Calculated properties

ordered Cs0.5K1.5AgAs (space group Pm); r²SCAN; average distance between Cs and its 15 nearest neighbours 3.820 Å; average distance between K and its 15 nearest neighbours 3.818 Å